DFT results

With HSE06, we obtain for Sc2Ti2O7 [C2/m] a calculated band gap of 5.3 eV.

Calculations on In2GaN3 [P3m1] with PBE (remark: doubtful: so small a gap may close between the k-points) yield a calculated band gap of 0.0 eV.

With r²SCAN, we obtain for SnPb2SeTe2 [P-3m1] (+2.4% uniaxial strain along [11-20]) a calculated band gap of 0.4 eV.

With r²SCAN, we obtain for a sheet of WMoSe4 a calculated band gap of 1.6 eV.

Calculations on ordered In0.5Al0.25Ga0.25S0.25Se0.75 [P3m1] (uniaxial [1-100] strain of -0.8%) with HSE06@PBE yield a calculated band gap of 1.4 eV.

With HSE06@PBE, we obtain for a two-dimensional crystal of Cd2In2O5 a calculated band gap of 2.0 eV.

Calculations on TiPd [Pm-3m] (on the lattice of HfPd) with r²SCAN yield a calculated band gap of 0.0 eV.

Calculations on AuAgO8Cl2 [R3m] (lattice fixed to that of AuAgO8Br2) with PBE+D3(BJ) yield a calculated band gap of 1.4 eV.

With PBE+D4, we obtain for ordered In0.5GaAl0.5O3 [R3] (uniaxial [1-100] strain of -3%) a calculated band gap of 2.4 eV.

Calculations on TiO2 [Pca2_1] (lattice fixed to that of HfO2) with PBEsol0 yield a calculated band gap of 4.1 eV. When unstrained TiO2 (anatase, I41/amd) is measured, the band gap is 3.2 eV (bulk).

With r2SCAN+rVV10, we obtain for α-PbO a calculated band gap of 1.5 eV. In experiments on it, the band gap is 1.96 eV (α, direct).

Calculations on ordered Hf0.5Zr0.5O2 [P2_1/c] with optB86b-vdW yield a calculated band gap of 3.8 eV.